Formula, Symmetry, Functional, Electron band mass [mₑ]
ordered Hf₀.₅Ti₀.₅F₃, R-3m, r2SCAN+U, 2.30